Task: estimate the transition-state theory on optB88-vdW//r2SCAN+rVV10 result for the reaction Hf(NMe2)4 → HfC8H24N4(H)* (in which the surface's O-H bond parts, with what it took from the surface in brackets; Hf(NMe2)4 = tetrakis(dimethylamido)hafnium) at a full inhibitor layer of dichlorodimethylsilane (bound by SiMe2Cl2 + H* → SiC2H6Cl* + HCl; 3.3 per nm²), less one molecule per cell, on amorphous HfO2 with 6.7×10¹⁴ OH/cm² (lateral cell area 1.19 nm², under 10 Pa of gas) (remark: not checked against measurements; one patch of a glass that a learned potential made; with estimated vibrations).
Answer: log10 of the surface reaction rate constant relative to the adsorbed state, k in s⁻¹, T = 250 °C 1.9

Task: estimate the transition-state theory on HSE06-D3(BJ)//r2SCAN+rVV10 result for methoxo(methyl)bis(methylcyclopentadienyl)hafnium adsorbed on Si(110), with one H on each top Si atom (1.25 nm² cell) (remark: not checked against measurements).
Answer: log10 of the rate coefficient for molecular desorption in s⁻¹ at 150 °C 10.7, log10 of the rate coefficient for molecular desorption in s⁻¹ at 250 °C 12.2 and log10 of the rate coefficient for molecular desorption in s⁻¹ at 350 °C 13.1

Q: What does r2SCAN+rVV10 give for HfCl4 adsorbed on a full inhibitor layer of 1-hexene (bound by BuCHCH2 → C6H11* + ½ H2; 4.4 per nm²) on clean Ru(0001) (1.57 nm² periodic slab model)?
A: The d(Hf_mol···H_inh), shortest is 3.02 Å, the vertical position of the precursor's Hf atom relative to the topmost non-hydrogen atom of the unperturbed layer, positive above is 0.5 Å and the Bader net charge of the adsorbate is 0.01 e.

Q: What does transition-state theory on r2SCAN+rVV10 give for MoCl5 adsorbed on a full inhibitor layer of butylsilane (bound by SiH3(nBu) → SiC4H11* + ½ H2; 4.7 per nm²) on bare W(110) (1.48 nm² cell, gas at 10 Pa) (remark: not checked against measurements; the adsorbed precursor is ionized, so this holds only at about one per cell; with estimated vibrations)?
A: The log10 of the equilibrium site occupancy (fraction of sites) by the intact molecule at 400 °C, neglecting reactions is -4.2.

Q: What does optB88-vdW//r2SCAN+rVV10 give for the reaction OMe* + MoOCl4 → MoOCl4(OMe)* (bound by one of its O in the place of that OMe) on OCH3-functionalized α-cristobalite SiO2(101) (4.9 groups nm⁻²) (1.63 nm² periodic slab model) (remark: r2SCAN+rVV10 missed its lab check on barriers; an unconfirmed saddle)?
A: The energy barrier with respect to the adsorbed state is 1.24 eV and the ΔETS (vs. separated reactants) is 0.46 eV.

Q: What does transition-state theory on rev-vdW-DF2//r2SCAN+rVV10 give for the reaction [C4H3S]* + HfCp(NMe2)3 → NMe2* + [C4H3S]Hf(C5H5)(NMe2)2* (HfCp(NMe2)3 = (cyclopentadienyl)tris(dimethylamido)hafnium) at a full inhibitor layer of thiophene (bound by thiophene → C4H3S* + ½ H2; 4.7 per nm²), less one molecule per cell, on clean Cu(111) (lateral cell area 1.48 nm², under 10 Pa of gas) (remark: not checked against measurements; from a constrained structure, not a true saddle; the final products' energy is unknown; with estimated vibrations)?
A: The log10 of the site-normalised net rate (s⁻¹) at 150 °C, parallel reactions not considered is -26.0, the log10 of the site-normalised net rate (s⁻¹) at 250 °C, parallel reactions not considered is -21.6 and the log10 of the site-normalised net rate (s⁻¹) at 350 °C, parallel reactions not considered is -18.5.

Q: What does transition-state theory on r2SCAN+rVV10 give for HfCl4 adsorbed on clean RuO2(110) surface (1.18 nm² periodic slab model) (remark: r2SCAN+rVV10's magnetism here may be an artefact)?
A: The Ea(molecular desorption, 250 °C) in the Arrhenius rate law is 3.19 eV, the log10(ν_des / s⁻¹) for desorption of the intact molecule at 250 °C is 17.8, the log10 of the rate coefficient for molecular desorption in s⁻¹ at 150 °C is -20.2, the log10 of the rate coefficient for molecular desorption in s⁻¹ at 250 °C is -12.9, the log10 of the rate coefficient for molecular desorption in s⁻¹ at 350 °C is -8.0 and the log10 of the rate coefficient for molecular desorption in s⁻¹ at 450 °C is -4.5.

Q: What does transition-state theory on rev-vdW-DF2//r2SCAN+rVV10 give for MoO2Cl2 adsorbed on bare Rh(111) (0.99 nm² cell, gas at 10 Pa) (remark: this method missed its lab check on desorption; its electronic state is in doubt; r2SCAN+rVV10's magnetism here may be an artefact)?
A: The log10 of the equilibrium site occupancy (fraction of sites) by the intact molecule at 250 °C, neglecting reactions is 0.0.

Task: estimate the transition-state theory on rev-vdW-DF2//r2SCAN+rVV10 result for GeCl4 adsorbed on Si0.5Ge0.5(100)-(2×1), with one H on each dimer atom (1.22 nm² cell, gas at 10 Pa) (remark: not checked against measurements; one random arrangement of the alloy).
Answer: log10 of the equilibrium site occupancy (fraction of sites) by the intact molecule at 250 °C, neglecting reactions -9.6

Task: estimate the transition-state theory on ωB97M-V//r2SCAN+rVV10 result for H2 adsorbed on a full inhibitor layer of trimethoxy(propyl)silane (bound by Si(nPr)(OMe)3 + H* → SiC5H13O2* + CH4O; 2.0 per nm²) on a-WO3 surface (4.1 OH nm⁻²) representing the native oxide of tungsten (lateral cell area 1.46 nm², under 10 Pa of gas) (remark: r2SCAN+rVV10 missed its lab check on layers' densities and losses; one patch of a glass that a learned potential made).
Answer: log10 of the equilibrium site occupancy (fraction of sites) by the intact molecule at 250 °C, neglecting reactions -7.5

Q: What does r2SCAN+rVV10 give for the reaction PC4H10O3* → C4H8 + PH2O3* at a full inhibitor layer of butylphosphonic acid (bound by BuPO3H2 → PC4H10O3* + ½ H2; 5.6 per nm²) on clean TiN(100) surface (1.78 nm² periodic slab model) (remark: this method missed its lab check on layers' densities and losses; other bonds change too; the products may lie far above their lowest places)?
A: The reaction energy to the adsorbed products is 1.49 eV.

Task: estimate the r2SCAN+rVV10 result for the reaction Hf(NMe2)4 → C8H23HfN4* + H* (by C-H scission, on the surface's metal atoms; Hf(NMe2)4 = tetrakis(dimethylamido)hafnium) at a full inhibitor layer of (dimethylamino)trimethylsilane (bound by SiMe3(NMe2) → SiC3H9* + C2H6N*; 1.1 per nm²) on 0.50 ML O/Mo(110) in the (2×1) phase (3-fold hollow sites) (1.82 nm² periodic slab model) (remark: the inhibitors move aside, over an unknown barrier).
Answer: reacting C-H distance at the transition state 1.61 Å, reacting H-Mo distance at the transition state 1.83 Å and reacting C-Mo distance at the transition state 2.33 Å

Q: What does transition-state theory on optB88-vdW//r2SCAN+rVV10 give for WOCl4 adsorbed on a full inhibitor layer of aniline (bound by aniline + OH* → C6H6N* + H2O; 4.5 per nm²) on amorphous Al2O3 with 7.2×10¹⁴ OH/cm² (lateral cell area 1.11 nm², under 10 Pa of gas) (remark: not checked against measurements; one patch of a glass that a learned potential made; the slab has a lower form; with estimated vibrations)?
A: The log10 of the equilibrium site occupancy (fraction of sites) by the intact molecule at 400 °C, neglecting reactions is -8.7.

Q: What does optB88-vdW//r2SCAN+rVV10 give for the reaction C6H6N* + H2 → aniline + H* at a full inhibitor layer of aniline (bound by aniline + OH* → C6H6N* + H2O; 2.7 per nm²) on amorphous MoO3 with 4.1 OH per nm² (a model of molybdenum's native oxide) (1.46 nm² cell) (remark: r2SCAN+rVV10 missed its lab check on layers' densities and losses; one patch of a glass that a learned potential made)?
A: The reaction energy with the products still adsorbed, referenced to the separated reactants is 0.45 eV.

Task: estimate the r2SCAN+rVV10 result for the reaction MoCl5 → MoCl4* + Cl* at a full inhibitor layer of ethanol (bound by EtOH + OH* → C2H5O* + H2O; 4.5 per nm²) on hydroxylated (-111) surface of monoclinic ZrO2, with 4.5 bridging OH groups per nm² (1.33 nm² periodic slab model) (remark: not checked against measurements; in the adsorbed product the ligand only bridges to the surface).
Answer: reaction energy with the products still adsorbed, referenced to the separated reactants -1.18 eV

Task: estimate the transition-state theory on rev-vdW-DF2//r2SCAN+rVV10 result for dicarbonyl(cyclopentadienyl)cobalt adsorbed on a full inhibitor layer of (dimethylamino)trimethylsilane (bound by SiMe3(NMe2) → SiC5H14N* + ½ H2; 2.0 per nm²) on clean Co(0001) (lateral cell area 1.47 nm², under 10 Pa of gas) (remark: not checked against measurements; with estimated vibrations).
Answer: log10 of the equilibrium site occupancy (fraction of sites) by the intact molecule at 250 °C, neglecting reactions -0.1